{"compound": "CsLuCdTe3", "space_group": "Cmcm", "method": "DFT-HSE06", "theoretical electronic band gap [eV]": 2.3}
{"compound": "Pt5AlP", "space_group": "P4/mmm", "method": "DFT-r2SCAN", "volume per atom [Å^3/atom]": 15}
{"compound": "PbSb2Te4", "space_group": "R-3m", "system": "temperature: 900, bands: hse06, doping: 20", "method": "Boltzmann transport in two models of scattering (r²SCAN's bands fitted to HSE06's, with spin-orbit coupling)", "two-signed Seebeck coefficient S (T = 900 K) [uV/K]": 0.0}
{"compound": "Ba2Ta5O9", "space_group": "P4/mmm", "method": "Ziman's formula (on r²SCAN's electron-phonon coupling, with PBEsol's spin-orbit correction)", "phonon-limited TCR at 300 K (r2SCAN, including any SOC correction) [% per K]": 0.438}
{"compound": "ZrCu4Si2", "space_group": "R-3m", "method": "DFT-r2SCAN", "net spin moment [μB/atom]": 0.0}
{"compound": "K2Ag2In", "space_group": "Immm", "method": "r²SCAN, from the optical spectrum", "plasma frequency of the conduction electrons [eV]": 4.81}
{"compound": "Sn4As3", "space_group": "I-43d", "method": "r²SCAN+rVV10", "theoretical electronic band gap [eV]": 0.0, "expt.": "Sn4As3 (laitakarite type, R-3m): band gap 0 eV (a metal, no gap)"}
{"compound": "Co2Mn3O8", "space_group": "Pmn21", "system": "(010) surface", "method": "DFT-r2SCAN", "VBM depth below vacuum [eV]": 6.1}